Calculations on a free-standing (100) film of 6 cation layers cut from β (C2/m) Ga2O3 (indexed on a 12.2 × 3.0 × 5.8 Å cell, 2×1 cell, bare, doped with 1 In for Ga per 35 Å² cell, dopants in the middle layers) with r2SCAN on r2SCAN+rVV10 geometries (remark: not checked against measurements) yield a solution energy (taking up bixbyite In2O3 and giving off β-Ga2O3) of 0.350 eV per In and a magnitude of the doping-induced change in the vacuum-level step of 0.15 eV.

With DFT (r2SCAN), we obtain for a vacancy of As next to interstitial H in zinc-blende GaAs (space group F-43m) (net spin 1 μB at charge +1 and 0 μB at charge 0) (remark: one charge is never the lowest (negative U); one vibration describes it poorly; such barriers missed their lab check, and real ones can be far lower) an electron capture barrier E$_b$ (classical, CCD, initial charge state q = +1) of 0.04 eV.